Calculated properties

At the LAK on r2SCAN geometries level, an O atom (bonded to 2 In and 1 Zn; to 3 In and 1 Zn without the defect; 3.85 Å from the defect) at an O vacancy holding two H (charge 0; as two H on metals; the missing O was bonded to 4 In and 1 Zn; nearest metals Zn at 1.7 Å, In at 2.4 Å, In at 2.6 Å, In at 2.7 Å and In at 2.7 Å) in amorphous oxide of In and Zn in the atomic ratio 5:1 (remark: such values missed their lab check; a learned potential made the glass) shows a ¹⁷O NMR quadrupolar coupling parameter C_Q of 4.13 MHz. At the ωB97M-V//ωB97X-D3(BJ) level, the gas-phase dissociation ZrCpCl⁺ → ZrCl + Cp⁺ (remark: not checked against measurements; a ground state's spin is unsure) shows a dissociation energy (T = 0 K) of 7.09 eV. At the transition-state theory on optB88-vdW//r2SCAN+rVV10 level, the reaction 2 SiC4H11O3* → SiC4H10O3* + C4H10 + SiH2O3* at a full inhibitor layer of butyltrihydroxysilane (bound by Si(nBu)(OH)3 → SiC4H11O3* + ½ H2; 5.4 per nm²) on pristine W(110) (A = 1.48 nm² per cell) (remark: r2SCAN+rVV10 missed its lab check on layers' densities and losses; other bonds change too; the products may lie far above their lowest places) shows a log10 k$_r$ (reverse reaction, k$_r$ in s⁻¹) at 250 °C of -11.4. At the DFT-r2SCAN level, interstitial oxygen in amorphous In$_2$O$_3$ (at a site where it rests at charge 0 as a peroxide ion, with O bonded to In at 2.13 Å, In at 2.32 Å, and O bonded to In at 2.18 Å, In at 2.20 Å, In at 2.47 Å, Fermi level at the conduction band minimum, against ½O2) (remark: a learned potential made the glass; not checked against measurements, and a related check on crystals missed; one site in one model; the holes would rather be in the valence band) shows a defect formation energy, q = 0 of 0.99 eV. According to TASK, a regular O atom (as a self-trapping site) near the interface of SiO2 on Si3N4 (within a-SiO$_2$, 1.7 Å beyond interface 2, first shell of 2 Si) (remark: one site in one model; shallow levels aren't counted) has a stable charge state across the a-Si$_3$N$_4$ band gap of 0.00 e. At the LAK on r2SCAN geometries level, a Zn atom (bonded to 5 O; 3.96 Å from the defect) at an O vacancy holding one H (charge -1; as H on metal; the missing O was bonded to 2 In and 2 Zn; nearest metals Zn at 2.0 Å, Zn at 2.1 Å, In at 2.1 Å, In at 2.3 Å and In at 3.7 Å) in In-Ga-Zn oxide (amorphous, 5:1:6 metal atomic ratio) (remark: such values missed their lab check; a learned potential made the glass; metals trap two of the electrons, and in HSE06 such forms are almost never as stable as charge +1; includes a lasting rearrangement of the glass; the sign means little, as η is near 1) shows a nuclear quadrupole coupling constant C_Q of ⁶⁷Zn of -26.1 MHz. According to HSE06 on r2SCAN+rVV10 geometries, a free-standing (101) film of 4 cation layers cut from polar orthorhombic (Pmn21) HfO2 (indexed on a 3.4 × 5.1 × 3.8 Å cell, bare, faces named by its polarization as cut) (remark: not checked against measurements; the film left that phase as it relaxed, and what it became depends on the search; the k-mesh can miss a band edge) has an IP of the P+ surface of 8.16 eV, an ionisation potential at the negatively polarised face of 8.17 eV, a χ (P⁺ surface) of 2.88 eV, an EA of the negatively polarized surface of 2.88 eV and a calculated energy band gap (counting any surface states) of 5.28 eV. According to DFT-PBEsol, the N-terminated rock-salt TaN(111) / MnP-type NiSi(010) junction (stacking from bottom to top, 10:3 coincidence cell, strain ≤ 1.7%, close-packed rows rotated by 7° from one crystal to the next) (remark: the same calculation in r2SCAN missed its lab check; an idealized interface) has an interfacial work of adhesion between the TaN underlayer and the NiSi overlayer of 1.67 J/m2. According to DFT-HSE06, a-Al$_2$O$_3$/a-SiO$_2$ interface with a nearby oxygen vacancy (within non-crystalline Al$_2$O$_3$, 2.1 Å from interface no. 1) (remark: one site in one model; a metastable level; this method missed its lab check) has a Fermi level above the amorphous Al$_2$O$_3$ VBM at which charge states +1 and 0 have equal formation energy of 3.36 eV. According to HSE06+rVV10 on r2SCAN+rVV10 geometries, individual Ag atom on a free-standing 1H-WS$_2$ membrane with a hole of one W atom and the six S atoms bonded to it (remark: the same calculation in r2SCAN+rVV10 missed its lab check; the empty opening is metastable) has an E$_{ads}$ at the most favorable site, referenced to the isolated atom, positive for binding of 4.71 eV and a most favorable site energy, adatom on the perfect sheet as reference of -4.14 eV. According to optB88-vdW//r2SCAN+rVV10, the reaction SiMe3Cl → C3H8ClSi* + H* (by C-H scission; SiMe3Cl = chlorotrimethylsilane) on pristine Mo(110) (A = 1.12 nm² per cell) (remark: r2SCAN+rVV10 missed its lab check on barriers) has an activation energy from the adsorbed state of 0.68 eV and a transition-state level, with the zero of energy at the separated reactants of -0.08 eV. According to HISS, a regular Si-Si bond near the SiO$_2$/Si$_{0.75}$Ge$_{0.25}$(001) interface with Si$_{0.75}$Ge$_{0.25}$ strained to Si (1.6 Å into the Si0.75Ge0.25 from interface 1, total charge 0, reaction: Si-Si + NH3 → Si-NH2 + H-Si) (remark: one path at one site in one model; the bonds that change differ from those named; not checked against measurements) has a backward barrier of 1.91 eV. According to scalar-relativistic ωB97M-V, a single gas-phase pair of neutral He and Ni atoms (lowest electronic state found, relative to the separated-atom limit) (remark: not checked against measurements) has an interatomic potential at 2 Å of 0.286 eV, an interatomic potential at 2.2 Å of 0.212 eV, an interatomic potential at 2.4 Å of 0.160 eV, an interatomic potential at 2.6 Å of 0.117 eV and an interatomic potential at 2.8 Å of 0.072 eV. According to PBEsol ΔSCF on r2SCAN+rVV10 geometries, a C atom (bonded to 2 C and S) of intact adsorbed PhSH on bare Cu(111) surface (1.14 nm⁻² coverage) (remark: its lab check passed, but had no case like this) has a C 1s BE (vs. E$_F$, one-point calibration to experiment) of 285.24 eV. According to PBE0-D3(BJ), the gas-phase reaction GaI3 + H2O → GaI2(OH) + HI (remark: not checked against measurements; the saddle lies below the separated products; the barrier from the reactants' complex may be much higher) has a one-step barrier height in enthalpy at 298 K with respect to the free reactants of 55.6 kJ/mol and an Eyring activation entropy of one step at 298 K and 1 bar, with separated reactants as reference of -131 J/(mol K). At the B3LYP-D4/C-PCM level, the seventh intermediate in the aqueous cleavage of the Si-N bond of Si(NH2)F2-NHSiH3 (a cluster model of silicon nitride) by water (helped by H3PO4) (3 further explicit waters, etchant at 1 mol/L, associative path; at this point: adduct) shows a Si–N_LG distance (LG: leaving group) of 1.969 Å.